Calculated properties

r²SCAN predicts that W4Ta in I4/m has a D_calc of 18.73 g cm⁻³, a ΔE vs. competing phases of 3 meV atom⁻¹, an atomisation energy per atom of 8.05 eV per atom and a density of states at the Fermi energy of 0.35 per eV per atom.
r²SCAN predicts that Zn2Si2As3P in Fmm2 has a D_calc of 4.43 g cm⁻³, a ΔE vs. competing phases of 49 meV atom⁻¹ and an atomisation energy per atom of 3.30 eV per atom.
r²SCAN predicts that YTe in P4/nmm has a D_calc of 6.15 g cm⁻³, a ΔE vs. competing phases of 26 meV atom⁻¹, an atomisation energy per atom of 4.72 eV per atom and a density of states at the Fermi energy of 0.49 per eV per atom.
r²SCAN+D4 predicts that Nb2O4(TeO3) in P212121 has a D_calc of 5.25 g cm⁻³ and a ΔE vs. competing phases of 52 meV atom⁻¹.
r²SCAN+rVV10 gives Nb5Sb2Te2 in C2/m a D_calc of 8.24 g cm⁻³, a ΔE vs. competing phases of 20 meV atom⁻¹, an atomisation energy per atom of 5.33 eV per atom and a density of states at the Fermi energy of 0.51 per eV per atom.
r²SCAN+rVV10 gives LiOsB in P4/nmm a D_calc of 8.88 g cm⁻³, a ΔE vs. competing phases of 98 meV atom⁻¹, an atomisation energy per atom of 5.61 eV per atom and a density of states at the Fermi energy of 0.39 per eV per atom.
r²SCAN predicts that HgRuKAs in P4/nmm has a D_calc of 6.60 g cm⁻³, a ΔE vs. competing phases of 13 meV atom⁻¹, an atomisation energy per atom of 3.02 eV per atom and a density of states at the Fermi energy of 0.38 per eV per atom.
r²SCAN gives HfGe2 in Cmcm a D_calc of 10.08 g cm⁻³, a ΔE vs. competing phases of -20 meV atom⁻¹, an atomisation energy per atom of 5.19 eV per atom and a density of states at the Fermi energy of 0.27 per eV per atom.
In experiments on Al3Ti (I4/mmm), the density is 3.369 g/cm³ (D0_22). r²SCAN predicts that D022 Al3Ti has a D_calc of 3.42 g cm⁻³, a ΔE vs. competing phases of 10 meV atom⁻¹, an atomisation energy per atom of 4.30 eV per atom and a density of states at the Fermi energy of 0.39 per eV per atom.
r²SCAN gives Ga2Mg in Cmmm a D_calc of 5.02 g cm⁻³, an atomisation energy per atom of 2.53 eV per atom and a density of states at the Fermi energy of 0.328 per eV per atom.
r²SCAN predicts that SnTa3 in Pm-3n has a D_calc of 14.82 g cm⁻³, a ΔE vs. competing phases of -80 meV atom⁻¹, an atomisation energy per atom of 6.87 eV per atom and a density of states at the Fermi energy of 1.21 per eV per atom.
r²SCAN gives HgSi2O4 in R-3m a D_calc of 4.20 g cm⁻³, a ΔE vs. competing phases of 56 meV atom⁻¹ and an atomisation energy per atom of 5.56 eV per atom.